- ordered Hf0.5Ti0.5Te2 (space group P2/c, #13): HSE06+D3(BJ) mean density of states in a window of roughly ±0.4 eV centred on E_F 0.250 states/eV per atom
- Au3Ge (space group Pmmn, #59): BEEF-vdW mean density of states in a window of roughly ±0.4 eV centred on E_F 0.271 states/eV per atom
- MnAl12 (space group Im-3): LDA mean density of states in a window of roughly ±0.4 eV centred on E_F 0.297 states/eV per atom
- WZnSe4 (space group C2/c, #15): r2SCAN+rVV10 mean density of states in a window of roughly ±0.4 eV centred on E_F 0.230 states/eV per atom
- ordered Cd0.25Hg0.75Ge0.5Si0.5P2 (space group C2, #5), in the unit cell of CdHg3Sn2Si2P8: vdW-DF-cx mean density of states in a window of roughly ±0.4 eV centred on E_F 0.216 states/eV per atom
- Al12RuCu (space group R-3, #148): TM mean density of states in a window of roughly ±0.4 eV centred on E_F 0.349 states/eV per atom
- Ni2Ba3O6 (space group I4/mmm, #139): r2SCAN (remark: doubtful: the average over energy may be far from the value at the Fermi level itself, and can even change the other way) mean density of states in a window of roughly ±0.4 eV centred on E_F 0.542 states/eV per atom
- Cu9Zn2 (space group C2/m): PBEsol mean density of states in a window of roughly ±0.4 eV centred on E_F 0.293 states/eV per atom
- Ge3Si4C5 (space group P3m1, #156): PBEsol mean density of states in a window of roughly ±0.4 eV centred on E_F 0.191 states/eV per atom
- In3B3N4Sb2 (space group Amm2, #38): LDA mean density of states in a window of roughly ±0.4 eV centred on E_F 0.159 states/eV per atom
- NiCuO2 (space group C2/m, #12), ↑↑↓: PBEsol mean density of states in a window of roughly ±0.4 eV centred on E_F 0.535 states/eV per atom, spin polarization near E_F 11.09 %, highest spin magnetic moment among all atomic sites 1.017 Bohr magnetons, relative energy E_rel (ferromagnetic start = 0) 44.60 meV per Ni atom
- trigonal Ga2FeS4, opposite spins on successive (10-10) layers: rev-vdW-DF2 mean density of states in a window of roughly ±0.4 eV centred on E_F 0.517 states/eV per atom, highest spin magnetic moment among all atomic sites 3.043 Bohr magnetons
- Mo2VSi3C6 (space group P3m1, #156), +2% uniaxial deformation along [1-100]: LDA mean density of states in a window of roughly ±0.4 eV centred on E_F 0.327 states/eV per atom
- L12 Ga3Sc (space group Pm-3m, #221): LDA mean density of states in a window of roughly ±0.4 eV centred on E_F 0.366 states/eV per atom
- ordered In0.5Ga0.5Al5N5As (space group P1, #1), +3% uniaxial deformation along [100]: r2SCAN mean density of states in a window of roughly ±0.4 eV centred on E_F 0.040 states/eV per atom, elastic strain energy 6.309 meV per atom, uniaxial stress (tension positive) 5.429 GPa
- thortveitite-type Cu2As2O7, +0.8% uniaxial deformation along [001]: PBEsol mean density of states in a window of roughly ±0.4 eV centred on E_F 0.236 states/eV per atom, spin polarization near E_F 2.34 %, highest spin magnetic moment among all atomic sites 0.556 Bohr magnetons, elastic strain energy 0.086 meV per atom, uniaxial stress (tension positive) 0.495 GPa